Calculations on Pt1 Rh2 Sc1 [No. 123] (at 10 GPa) with AM05 yield a mean density of states in a window of roughly ±0.2 eV centred on EF of 0.815 states/eV per atom and an average electron speed at the Fermi level of 4.536 10⁵ m/s.
Calculations on Nb2BSb [P63/mmc] with PBEsol yield a mean density of states in a window of roughly ±0.2 eV centred on EF of 0.354 states/eV per atom.
With vdW-DF-cx, we obtain for Ni3 Sn1 [No. 194] (+1.6% biaxial strain in the (10-10) plane, other dimensions held) a mean density of states in a window of roughly ±0.2 eV centred on EF of 0.624 states/eV per atom.
Calculations on CuAsS [Pmn21] (on the lattice of NiAsS) with r2SCAN+rVV10 yield a mean density of states in a window of roughly ±0.2 eV centred on EF of 0.363 states/eV per atom.